With rev-vdW-DF2, we obtain for Mo1 Se6 Te2 W3 [No. 156] ((0001) in-plane biaxial strain of -1.5%) a computed VBM–CBM gap of 0.60 eV.
With PBE, we obtain for Mo3 O12 W1 [No. 6] an electron band mass of 0.87 mₑ.
Calculations on Hg4 Se3 Te3 Zn2 [No. 6] ((100) in-plane biaxial strain of +1%) with PBEsol yield a strain energy of 1.188 meV/atom and a mean biaxial stress (tension positive) of 0.676 GPa.
With PBE, we obtain for Hf1 K1 La1 Nb1 O6 [No. 216] (at 3 GPa) an average DOS within approximately ±0.2 eV of the Fermi level of 0.262 states/eV per atom.
Calculations on Al4 Ga1 P5 [No. 44] (+1% [010] uniaxial strain) with PET-OMat-S+D3(BJ) (machine-learned potential) yield a volume per atom of 20.3 Å^3/atom.
With PBEsol+D3, we obtain for GaAl2PAs2 [P3m1] (-0.75% uniaxial strain along [0001]) a volume per atom of 21.7 Å^3/atom.
Calculations on S1 Se2 Te2 Zn5 [No. 160] with SevenNet-l3i5 (machine-learned potential) yield a C$_{44}$ of 17.06 GPa.
With PBE, we obtain for a two-dimensional crystal of O1 Pb1 (uniaxial strain of +3% in the sheet plane, transverse to the shortest primitive vector) a strain energy of -0.056 meV/atom and an in-plane uniaxial stress (+ tensile, − compressive) of -0.001 N/m.
Calculations on C2 In2 Ti3 Zr3 [No. 115] ((001) in-plane biaxial strain of +1.5%) with PBEsol yield a volume per atom of 17.1 Å^3/atom.
With PBEsol, we obtain for Y2O3 [R-3c] (-1.5% biaxial strain in the (0001) plane) (remark: doubtful) a hole effective mass (harmonic mean over directions) of 1.644 mₑ.
With PBE, we obtain for a sheet of WMoTe4 an E$_{vac}$ − E$_{VBM}$ of 4.78 eV.
With GFN1-xTB (tight binding), we obtain for As2 Ga3 P1 [No. 156] (using the In$_{3}$PAs$_{2}$ cell parameters) a Hill-averaged shear modulus G$_{H}$ of 24.05 GPa, a polycrystalline Young's modulus (Hill) of 55.57 GPa, a C$_{11}$ of 60.16 GPa, a C$_{12}$ of 11.62 GPa, a C$_{13}$ of 8.76 GPa and a C$_{33}$ of 63.20 GPa.
Calculations on Ag2 Au1 In1 [No. 156] ((11$\bar{2}$0) in-plane biaxial strain of +1.2%) with PBE yield a strain perpendicular to the (11$\bar{2}$0) plane of -2.127 %.
With LDA, we obtain for a two-dimensional crystal of Hf1 S2 Se2 Sn1 (isotropic in-plane strain of +3%) a work function φ of 6.32 eV.
With PBEsol, we obtain for a two-dimensional crystal of In1 Sb1 Se2 Te1 a computed direct gap E$_{g}$,dir of 1.132 eV.
Calculations on Hf2NbCN2 [Imm2] with optB88-vdW yield an E$_{form}$ of -1.57 eV per atom.
Calculations on Cs2IBr [Fm-3m] with SevenNet-0 (machine-learned potential) yield a volume per atom of 47.4 Å^3/atom.
Calculations on Fe1 Ga4 Mn1 O8 [No. 216] (-1.2% [110] uniaxial strain) with PET-OMat-S (machine-learned potential) (remark: not the ground state) yield a volume per atom of 11.2 Å^3/atom.
Calculations on Ag1 Br3 K2 [No. 164] with PET-MAD-S 1.6 (machine-learned potential) yield a bulk modulus B$_{0}$ of 22 GPa.
With PBEsol, we obtain for N4 Sc3 Ti1 [No. 221] (+3% [111] uniaxial strain) a computed VBM–CBM gap of 0.00 eV.
Calculations on Co1 Ta1 [No. 187] with LDA yield an E$_{form}$ of 0.15 eV per atom.
Calculations on In1 N3 Sc1 Y1 [No. 44] with PET-OMat-S (machine-learned potential) (remark: without LO-TO splitting) yield a highest Γ-point phonon frequency of 520 1/cm.
With PBEsol, we obtain for 3C-SiC [F-43m] an E − E(R3m) of 0.41 meV/atom.
With r2SCAN+rVV10, we obtain for a sheet of WTe2 (+0.8% uniaxial strain in its plane, at right angles to a shortest lattice vector) an E$_{vac}$ − E$_{VBM}$ of 4.89 eV.
With PBEsol, we obtain for Be2 Cl1 N2 Y1 [No. 187] a computed VBM–CBM gap of 0.99 eV.
With PBEsol, we obtain for Bi1 Sn1 [No. 221] (remark: doubtful: it includes the strain energy of another functional's geometry) an E − E(Cmce) of 44.60 meV/atom.
Calculations on Ag5CuSn2 [Pm] (+2% biaxial strain in the (001) plane) with PET-OMat-S (machine-learned potential) yield a strain energy of 1.953 meV/atom and a mean biaxial stress (tension positive) of 0.997 GPa.
With PBE, we obtain for O2 Sn1 Zn1 [No. 6] ((001) in-plane biaxial strain of +0.75%) an a-axis lattice constant of 3.624 angstrom, a unit-cell parameter b of 3.464 angstrom, a c lattice constant of 5.201 angstrom, a crystal density of 5.680 g/cm3, an average distance from each atom to its closest neighbor of 2.039 angstrom and a shortest O–neighbor distance in the first coordination shell of 1.990 angstrom.
With PBEsol, we obtain for a two-dimensional crystal of Hf1 Se4 V1 a net spin moment of 0.19 Bohr magnetons per atom.
With PBE, we obtain for N1 Te1 Zr2 [No. 123] an average DOS within approximately ±0.2 eV of the Fermi level of 0.759 states/eV per atom and a mean Fermi speed of 5.850 10⁵ m/s.
With PBE, we obtain for SrSbO3 [Pm-3m] a volume per atom of 15.1 Å^3/atom.
Calculations on CaF2-type NiSi$_{2}$ (uniaxially strained by +2% along [111], zero transverse strain) with PBE yield an average DOS within approximately ±0.2 eV of the Fermi level of 0.312 states/eV per atom, a mean Fermi speed of 6.772 10⁵ m/s, a strain energy of 3.932 meV/atom and an applied uniaxial stress (σ > 0 for tension) of 4.571 GPa.